Calculations on the (100) surface of BaV2WO6 in Amm2 with r²SCAN yield an ionization potential of 1.89 eV.
With r²SCAN, we obtain for AlCu$_4$Pt$_4$ in No. 139 an enthalpy of formation of -0.32 eV per atom.
With r²SCAN, we obtain for AuIr$_3$Sn$_4$ in No. 14 a B$_0$ of 149 GPa.
Calculations on LiSSbSe in No. 62 with r2SCAN+rVV10 yield a density of 4.26 g cm⁻³, an energy above the convex hull of competing phases of 23 meV/atom and a cohesive energy (E$_{coh}$) of 3.29 eV per atom.
With r²SCAN, we obtain for MgRu in No. 129 a B$_0$ of 90 GPa.
Calculations on Ba$_3$SeSi$_4$ in No. 140 with HSE yield a calculated smallest direct band-gap energy E$_g$,dir of 1.21 eV and a calculated band gap including spin-orbit coupling of 1.21 eV.
With r²SCAN, we obtain for the (116) surface of CaPd9Hg2 in I4/mmm an electron work function of 4.46 eV.
With r²SCAN, we obtain for the Al$_7$Cu$_{24}$Te (211) surface in No. 221 an E$_{surf}$ of 1.41 J/m^2.
Calculations on the Ge$_{11}$Hf$_2$O$_{30}$Pb$_2$ (0001) surface in No. 162 (against: GaN) with DD-RSH-CAM, as a correction to r2SCAN+rVV10 (remark: about 1.6 eV less on a face of like energy) yield an ionization energy (IE) calculated with the DD-RSH-CAM hybrid functional of 11.78 eV and an E$_{vac}$ − E$_{CBM}$ (DD-RSH-CAM) of 8.01 eV.
With the study of adsorption in HSE06+D4 (starting from r2SCAN+rVV10's structures), we obtain for the chalcopyrite AgAlTe$_2$ (110) surface (slab: large) an adsorption energy E$_{ads}$ of CO calculated using HSE06 with the D4 dispersion correction of -0.60 eV.
With r²SCAN, we obtain for Ba$_5$Mg$_2$O$_{16}$Si$_4$Sr in No. 3 an enthalpy of formation of -3.23 eV per atom.
With r²SCAN, we obtain for the AgAl$_3$Sc (010) surface in No. 65 an electron work function of 4.19 eV.
With r²SCAN, we obtain for BFN$_2$Sr$_2$ in No. 62 a density of 3.89 g cm⁻³, an energy above the convex hull of competing phases of 40 meV/atom and a cohesive energy (E$_{coh}$) of 5.38 eV per atom. As measured, BFN2Sr2 (orthorhombic) has a density of 3.933 g/cm³ (X-ray density).
Calculations on Ba2Zr2Al7Bi in P-3m1 with r²SCAN yield a density of 4.42 g cm⁻³, an energy above the convex hull of competing phases of 126 meV/atom, a cohesive energy (E$_{coh}$) of 4.08 eV per atom and a D(E$_F$) of 0.33 per eV per atom.
With r²SCAN, we obtain for BeNiTa in No. 74 a maximum on-site magnetic moment of 0.39 μ_B, a J$_s$ of 0.27 T, an absolute value of the spin polarization at E$_F$ of 12 % and an energy gain of the FM state over the most stable alternative spin configuration of 12.1 meV per magnetic atom.
With r²SCAN, we obtain for CsCu$_2$KSTe in No. 59 an enthalpy of formation of -0.79 eV per atom.
Calculations on the (101) surface of Zr3RuOs2B3 in Pmma with r²SCAN yield an electron work function of 3.84 eV.
Calculations on the (201) surface of Mg3CdV4F16 in Cmm2 with r2SCAN+U (remark: may be polar) yield an E$_{surf}$ of 0.77 J/m^2.
Calculations on NOSc$_2$ in No. 194 with r²SCAN yield a density of 4.39 g cm⁻³, an energy above the convex hull of competing phases of 91 meV/atom, a cohesive energy (E$_{coh}$) of 6.60 eV per atom and a D(E$_F$) of 0.33 per eV per atom.
With r²SCAN, we obtain for S$_2$SiTa$_4$ in No. 140 a net spin moment of 0.00 μB/atom.
With the study of doping limits (r2SCAN, against HSE06's band edges), we obtain for TbBiCu2O2S2 in P4mm a Fermi-level limit for hole doping, measured upward from the top of the valence band of -0.18 eV and a depth of the n-type pinning level below the bottom of the conduction band of 0.80 eV.
Calculations on InNaSe$_2$ in No. 166 with HSE yield a calculated band gap of 1.84 eV.
Calculations on the (10-11) surface of Nb4SiC3 in P63/mmc with r²SCAN yield an E$_{surf}$ of 2.08 J/m^2.
With HSE, we obtain for InO$_3$Rh perovskite a calculated band gap of 2.19 eV.